Simulation summary

With PBE linear response, mean field, we obtain for ZrMn2Si2 [I4/mmm] (transition: Curie) a Curie temperature TC in the mean-field approximation (linear-response method) of 629 K.
Calculations on Fe3O4 [Imma] (transition: Curie) with PBE+U linear response, mean field yield a Curie temperature TC in the mean-field approximation (linear-response method) of 849 K.
With r2SCAN linear response, mean field, we obtain for CsCoFeO4 [I-4, No. 82] (transition: Curie) a Curie temperature TC in the mean-field approximation (linear-response method) of 2410 K.
With r2SCAN linear response, mean field, we obtain for TiMnIr2 [Fm-3m, No. 225] (transition: Curie) a Curie temperature TC in the mean-field approximation (linear-response method) of 419 K.
With PBE+U linear response, mean field, we obtain for Sr5Mn3As2F10 [Cm] (transition: Curie) a Curie temperature TC in the mean-field approximation (linear-response method) of 818 K.
With PBE linear response, mean field, we obtain for VMnNi2Sb2 [P-4m2, No. 115] (transition: Curie) a Curie temperature TC in the mean-field approximation (linear-response method) of 784 K.
With r2SCAN linear response, mean field, we obtain for Sr2CrRuO6 [R-3, No. 148] (transition: Curie) a Curie temperature TC in the mean-field approximation (linear-response method) of 766 K.
Calculations on SrFe2O4 [F-43m, No. 216] (transition: Curie) with r2SCAN linear response, mean field yield a Curie temperature TC in the mean-field approximation (linear-response method) of 2014 K.
With PBE linear response, mean field, we obtain for FeV2Se4 [I41md] (transition: Curie) a Curie temperature TC in the mean-field approximation (linear-response method) of 335 K.
With r2SCAN linear response, mean field, we obtain for MnFeGaO4 [Imma, No. 74] (transition: Curie) a Curie temperature TC in the mean-field approximation (linear-response method) of 966 K.
With r2SCAN linear response, we obtain for Fe2Ir [P-3m1] (transition: Curie) a Curie temperature TC in the mean-field approximation (linear-response method) of 1953 K, a Curie-Weiss temperature from linear response of 1608 K and an energy width of the spin-wave dispersion from a linear-response (LR) calculation of 715 meV.
With PBE linear response, mean field, we obtain for LiNiPd2 [Cmmm] (transition: Curie) a Curie temperature TC in the mean-field approximation (linear-response method) of 190 K.
With r2SCAN linear response, mean field, we obtain for CaCrSiO5 [C2/c, No. 15] (transition: Curie) a Curie temperature TC in the mean-field approximation (linear-response method) of 657 K.
Calculations on CuCoMn2Se4 [I-4] (transition: Curie) with r2SCAN linear response, mean field yield a Curie temperature TC in the mean-field approximation (linear-response method) of 667 K.
Calculations on W2MoO6 [P42/mnm, No. 136] (transition: Curie) with PBE+U linear response, mean field yield a Curie temperature TC in the mean-field approximation (linear-response method) of 529 K.
With r2SCAN linear response, we obtain for Ni3Fe3Se5S3 [Cm, No. 8] (transition: Curie) a Curie temperature TC in the mean-field approximation (linear-response method) of 1267 K, a Curie-Weiss temperature from linear response of -282 K, an energy width of the spin-wave dispersion from a linear-response (LR) calculation of 270 meV and a spin wave stiffness coefficient calculated by the linear-response method of 2704 meV Å².
With r2SCAN linear response, mean field, we obtain for Rb2CoFeO4 [Pc, No. 7] (transition: Curie) a Curie temperature TC in the mean-field approximation (linear-response method) of 1423 K.
Calculations on MnCo2PdN [P4/mmm] (transition: Curie) with r2SCAN linear response, mean field yield a Curie temperature TC in the mean-field approximation (linear-response method) of 1247 K.
With PBE+U linear response, mean field, we obtain for MnF3 [C2/c, No. 15] (transition: Curie) a Curie temperature TC in the mean-field approximation (linear-response method) of 222 K.
Calculations on CuFeF6 [R-3, No. 148] (transition: Curie) with PBE+U linear response, mean field yield a Curie temperature TC in the mean-field approximation (linear-response method) of 744 K.
Calculations on Mn2Co4SnSb [P4/mmm, No. 123] (transition: Curie) with PBE linear response, mean field yield a Curie temperature TC in the mean-field approximation (linear-response method) of 1295 K.
With PBE linear response, mean field, we obtain for Mn2Ni4InSn [R-3m] (transition: Curie) a Curie temperature TC in the mean-field approximation (linear-response method) of 472 K.
With PBE+U linear response, mean field, we obtain for MnFe2O4 [Imma] (transition: Curie) a Curie temperature TC in the mean-field approximation (linear-response method) of 853 K.
Calculations on Be2MoSi2N5 [P3m1, No. 156] (transition: Curie) with r2SCAN linear response, mean field yield a Curie temperature TC in the mean-field approximation (linear-response method) of 540 K.
Calculations on Fe3Pt [R-3m, No. 166] (transition: Curie) with r2SCAN linear response yield a Curie temperature TC in the mean-field approximation (linear-response method) of 2014 K, a Curie-Weiss temperature from linear response of 2014 K and an energy width of the spin-wave dispersion from a linear-response (LR) calculation of 677 meV.
With the spins' linear response (PBE+U, then mean field), we obtain for GdCo5 [P6/mmm] (transition: Curie) a Curie temperature TC in the mean-field approximation (linear-response method) of 1529 K and a Curie-Weiss temperature from linear response of 99 K.
With r2SCAN linear response, mean field, we obtain for LiFeCl3 [Amm2, No. 38] (transition: Curie) a Curie temperature TC in the mean-field approximation (linear-response method) of 117 K.
Calculations on Cs3Co2O5 [C2/m] (transition: Curie) with r2SCAN+U linear response yield a Curie temperature TC in the mean-field approximation (linear-response method) of 926 K, a Curie-Weiss temperature from linear response of -811 K and an energy width of the spin-wave dispersion from a linear-response (LR) calculation of 152 meV.
Calculations on MnCoIrGe [F-43m] (transition: Curie) with PBE linear response, mean field yield a Curie temperature TC in the mean-field approximation (linear-response method) of 1127 K.
Calculations on Cs2CoPdF6 [Fm-3m, No. 225] (transition: Curie) with r2SCAN linear response, mean field yield a Curie temperature TC in the mean-field approximation (linear-response method) of 540 K.
With r2SCAN linear response, we obtain for Co4Fe5Ge3O16 [C2] (transition: Curie) a Curie temperature TC in the mean-field approximation (linear-response method) of 901 K, a Curie-Weiss temperature from linear response of 39 K and an energy width of the spin-wave dispersion from a linear-response (LR) calculation of 206 meV.
Calculations on RbMnCoH6 [Imma] (transition: Curie) with r2SCAN linear response, mean field yield a Curie temperature TC in the mean-field approximation (linear-response method) of 965 K.